Simulation summary

crystal & symmetry & theory & remark & result \\
\hline
Li6O2(O2) & C2/m & r2SCAN meta-GGA & - & bulk modulus 80 GPa \\
GdHf3H8 & Pm-3m & r2SCAN meta-GGA & the magnetic order is undecided & net moment 0.60 μB per atom \\